YPtAu2 (space group I-4m2, no. 119), neutral yttrium on the gold site (Y_Au) (site 2 of 2), 36-atom cell by HSE → D(E) averaged from about 0.4 eV below to about 0.4 eV above E_F 0.283 states/eV per atom
CoAg3Ti4 (space group C222, no. 21) by GGA-PBEsol → D(E) averaged from about 0.4 eV below to about 0.4 eV above E_F 1.244 states/eV per atom
Mn3CoAl4 (space group P4/mmm, no. 123), substitutional cadmium impurity at the aluminum site (Cd_Al) (12-fold site), 1 in 16 by AM05 → D(E) averaged from about 0.4 eV below to about 0.4 eV above E_F 0.576 states/eV per atom, spin polarisation near the Fermi level -33.26 %, net μ_spin per cell 29.48 μB, largest local spin magnetic moment μ_spin 2.561 μB
TaW2Mo5 (space group I4/mmm, no. 139) by AM05 → D(E) averaged from about 0.4 eV below to about 0.4 eV above E_F 0.499 states/eV per atom
VIr2Zn (space group P4/mmm, no. 123), substitutional copper impurity at the zinc site (Cu_Zn), 1 in 8 by r2SCAN+SOC → D(E) averaged from about 0.4 eV below to about 0.4 eV above E_F 0.740 states/eV per atom
CuHfP2 (space group P4/nmm, no. 129), substitutional cobalt impurity at the copper site (Co_Cu), 1 in 8 by r2SCAN+rVV10 → D(E) averaged from about 0.4 eV below to about 0.4 eV above E_F 0.276 states/eV per atom
Zr3Pd4P4 (space group Immm, no. 71), neutral palladium on the zirconium site (Pd_Zr) (14-fold site), 33-atom cell by HISS → D(E) averaged from about 0.4 eV below to about 0.4 eV above E_F 0.264 states/eV per atom
ZrMn2Pd9 (space group P4/mmm, no. 123), substitutional silver impurity at the palladium site (Ag_Pd) (site 4 of 4), 1 in 18 by GGA-PBEsol → D(E) averaged from about 0.4 eV below to about 0.4 eV above E_F 0.664 states/eV per atom, spin polarisation near the Fermi level 16.10 %, net μ_spin per cell 16.42 μB, largest local spin magnetic moment μ_spin 3.895 μB
Ti2MoAu (space group Fm-3m, no. 225) by HSE12s → D(E) averaged from about 0.4 eV below to about 0.4 eV above E_F 0.690 states/eV per atom
D019 WIr3 (space group P63/mmc, no. 194), substitutional indium impurity at the iridium site (In_Ir), 1 in 18 by HSE → D(E) averaged from about 0.4 eV below to about 0.4 eV above E_F 0.443 states/eV per atom
Ca3Mg2Al (space group P2/m) by GGA-PBEsol → D(E) averaged from about 0.4 eV below to about 0.4 eV above E_F 0.704 states/eV per atom
ZrTiIr (space group C2/m, no. 12) by r²SCAN → D(E) averaged from about 0.4 eV below to about 0.4 eV above E_F 0.714 states/eV per atom